We ran r2SCAN+rVV10 on Sn16Cd15CoAs24P8 (space group #1) and found that its K_0 is 61 GPa.

When La3GaO6 (space group Cmc21) is calculated with the study of doping limits (r2SCAN, against HSE06's band edges), the n-type doping limit (E_CBM − E_F) is 0.98 eV, the p-type doping limit above the VBM is 1.09 eV and the lower of the n-type and p-type doping limits is 0.98 eV.